First-principles data

dimerized Si(100)-(2×1) with one terminal Si-H bond per dimer atom, etch step (*Si)2(*SiH)Si• + SF4(g) → (*Si)2(*SiH)SiF + SF3(g) (the dangling bond taking F from SF4), simulation box with 1.18 nm² in-plane area; r²SCAN+rVV10 (remark: a structure isn't fully relaxed); change in outward dipole moment per cell after the reaction step and removal of any gaseous product, relative to the surface before the step: -0.12 e Å
clean (110) surface of GaP, reaction As(CH3)3(g) → As(CH3)2* + CH3* (dissociative adsorption; As(CH3)2 goes to the P atom and CH3 to the Ga atom) at two bonded surface atoms (bare Ga and bare P), simulation box cross-sectional area: 1.25 nm2; r²SCAN+rVV10; change in outward electric dipole moment per cell on forming the activated complex from the unreacted surface: 0.74 e Å; product-state change in the outward cell dipole, referenced to the surface before the step: 0.44 e Å
a-SiO2 with 4.1 F atoms/nm², etch step (*O)SiF3 + CHF3(g) → *OCHF2 + SiF4(g) (CHF3 breaking the last Si-O back bond; once the site has reacted with 2 HF), Si site with initial Si-F bond lengths of 1.56, 1.57 and 1.57 Å and Si-O of 1.60 Å, cleavage of the 1.60 Å bond, 1.45 nm² surface cell; r²SCAN+rVV10 (remark: one patch of a glass that a learned potential made; one site of one small amorphous model; the surface is metastable, as it has a lower form); change Δp in the outward component of the cell's electric dipole moment from the starting surface to the activated complex: -0.50 e Å; change in outward dipole moment per cell after the reaction step and removal of any gaseous product, relative to the surface before the step: 0.13 e Å